{"compound": "HfB2", "space_group": "P6/mmm", "system": "dissolved Bi, rich limits set by the pure elements or spontaneous vacancies, ignoring other compounds", "method": "r²SCAN", "remark": "this method missed its lab check; may not be converged with the cell's size; this route is in doubt", "activation energy for Hf-vacancy-mediated diffusion at equilibrium under Hf-rich conditions, referenced to the most stable site [eV]": 9.94, "equilibrium activation energy Q for diffusion via Hf vacancies in the B-rich limit, measured from its lowest-energy site [eV]": 6.73}